Simulation summary

1. HfZrO4 [Pc], V(O)-Si(Hf) complex, polar orthorhombic phase, Hf and Zr in alternate (001) planes, charge 0, on the O site with 2 Hf at 2.04 to 2.13 Å and 1 Zr at 2.17 Å, atom: O with 1 Si at 1.69 Å and 2 Zr at 2.12 to 2.25 Å, 1.7 Å from the defect: DFT (r2SCAN) ground-state q_Bader(O) -1.49 e, O Bader charge variation ΔQ with respect to the perfect lattice -0.17 e
2. dehydrated a-SiO2 (strained, exposed Si sites, 1.4 free OH nm⁻²), surface O atom (bonded to Si, and to C of the adsorbate; 1.6 Å below the adsorbate-free surface's top heavy atom) beside reacted 3-hexyne (inserted into a surface Si-O bond), coverage 0.69 per nm²: r2SCAN on r2SCAN+rVV10 geometries (remark: one small patch, and a learned potential made the glass; the surface is metastable, as it has a lower form; other products may be lower) ground-state partial charge on O from Bader analysis -1.42 e, net Bader charge of the core-ionized oxygen atom, core-hole charge included -0.81 e
3. hydroxylated (-111) face of monoclinic-phase HfO2 bearing 2.3 terminal and 2.3 bridging OH groups per square nanometer, surface O atom (bonded to 3 Hf, and to Hf of the adsorbate; 1.2 Å below the adsorbate-free surface's top heavy atom) beside the adsorbed product of the step O-H* + Hf(MeCp)2Me(OMe) → O-Hf(MeCp)Me(OMe)* + MeCpH, coverage 0.76 per nm²: r2SCAN on r2SCAN+rVV10 geometries (remark: the product may have lower forms) ground-state partial charge on O from Bader analysis -1.35 e, net Bader charge of the core-ionized oxygen atom, core-hole charge included -0.83 e
4. a-Al2O3 with OH coverage of 7.2 nm⁻², surface O atom (bonded to 3 Al; 3.3 Å below the adsorbate-free surface's top heavy atom) beside reacted Ta(NMe2)5 (turned into C10H31N5Ta (with H from the slab, on O)), coverage 0.45 per nm²: r2SCAN on r2SCAN+rVV10 geometries (remark: one small patch, and a learned potential made the glass; the surface is metastable, as it has a lower form; other products may be lower) ground-state partial charge on O from Bader analysis -1.66 e, net Bader charge of the core-ionized oxygen atom, core-hole charge included -0.94 e